Simulation summary

- rhombohedral barium titanate (R3m), F on the O site: r²SCAN with HSE06 band edges (remark: a further charge may be stable; this method missed its lab check) highest stable charge q 1 e, lowest stable charge state q 0.00 e